Computed values

[MS2] AuMgCuZn in F-43m: ΔHf = -0.23 eV/atom
[GGA-PBEsol] Ga2B4As3Bi3 in P3m1, No. 156: ΔHf = 0.36 eV/atom
[DFT-LDA] Mg2ZnSSe2 in P3m1, No. 156 (remark: doubtful: it includes the strain energy of another functional's geometry): ΔHf = -1.10 eV/atom
[SOGGA] chalcopyrite AgInSe2 in I-42d, No. 122: ΔHf = -0.33 eV/atom [experimental value: formation enthalpy = -241.8 kJ/mol]
[HSE06 hybrid DFT] Lu2IrNi3 in R-3m, No. 166: ΔHf = -0.56 eV/atom
[WC] Zn2TiSnO6 in R3, No. 146 (remark: doubtful: it includes the strain energy of another functional's geometry): ΔHf = -1.99 eV/atom
[HSE06 hybrid DFT] Gd2YAg2Al in I4mm, No. 107: ΔHf = -0.34 eV/atom
[r2SCAN+SOC] SrIn2P2 in R-3m: ΔHf = -0.79 eV/atom
[DFT-LDA] B2 RuSi: ΔHf = -0.68 eV/atom [experimental value: RuSi (phase not stated): formation enthalpy = -15.9 kcal/mol, or -0.345 eV/atom (298 K)]
[PET-MAD-S 1.6 (machine-learned potential)] Sn2Ge2Te3Se5 in P1, No. 1: ΔHf = -0.25 eV/atom
[LAK] Zr2ReRh in P4/mmm, No. 123 (remark: doubtful: it includes the strain energy of another functional's geometry): ΔHf = -0.64 eV/atom
[PET-OMat-S (machine-learned potential)] RbLi2Bi in R3m, No. 160: ΔHf = -0.45 eV/atom
[PET-OMat-S (machine-learned potential)] Hg2Ge2P3As in C2, No. 5: ΔHf = 0.04 eV/atom
[HSE06 hybrid DFT] Mg4Cu4As3P in I4mm, No. 107: ΔHf = -0.49 eV/atom
[OFR2] V2RhSi2 in P4/mbm (remark: doubtful: it includes the strain energy of another functional's geometry): ΔHf = -0.53 eV/atom
[GGA-PBEsol] Mn3Pd in Pm-3m, No. 221: ΔHf = 0.14 eV/atom
[MACE-MPA-0 (machine-learned potential)] Ag6InSn in P-6m2, No. 187: ΔHf = -0.04 eV/atom
[GGA-PBEsol] Ba4N2ClI in R-3m, No. 166: ΔHf = -1.33 eV/atom
[r2SCAN meta-GGA] In5Al2As5P2 in R3m: ΔHf = -0.43 eV/atom
[HSE06 hybrid DFT] SnBi4Se7 in P-3m1, No. 164 (remark: doubtful: it includes the strain energy of another functional's geometry): ΔHf = -0.39 eV/atom
[RPA@r2SCAN] MnFe3 in Pm-3m, No. 221 (remark: doubtful): ΔHf = 0.20 eV/atom
[PET-OMat-S (machine-learned potential)] Co2NiCdN in P4/mmm, No. 123: ΔHf = -0.02 eV/atom
[mBEEF] Na2CuRhCl6 in R3 (remark: doubtful: it includes the strain energy of another functional's geometry): ΔHf = -1.29 eV/atom
[SCAN+rVV10] MnAu2 in I4/mmm: ΔHf = -0.38 eV/atom